Simulation summary

| formula | case | functional | remark | core-level Ru 3d5/2 binding energy (from the Fermi level, calibrated to one measured line) [eV] | core-level Ru 3d5/2 binding-energy shift (relative to the substrate's own line) [eV] |
|---|---|---|---|---|---|
| (2×2)-O/Ru(0001) (0.25 ML, hcp hollow) | surface Ru atom (bonded to 9 Ru, and to Cl of the adsorbate; 1.2 Å below the adsorbate-free surface's top heavy atom) beside intact adsorbed Si(nPr)Cl3, coverage 0.99 per nm² | RPBE ΔSCF on r2SCAN+rVV10 geometries | its lab check passed, but had no case like this; at best metastable, as a reacted form is lower | 279.61 | -0.39 |